Simulation summary

DD-RSH-CAM predicts that Li incorporated on the Cd sublattice in CdAlSbTe [R3m] has an E(0/1-) - E_VBM of 0.05 eV and an E_CBM - E(0/1-) of 1.92 eV.
r2SCAN meta-GGA gives the (112) surface of Co-Ir compound CoIr [I41/amd] (terminated by CoIr over CoIr) a vertical relaxation of surface cobalt (negative towards the centre of the slab) of -0.05 Å and a vertical relaxation of surface iridium (negative towards the centre of the slab) of -0.03 Å.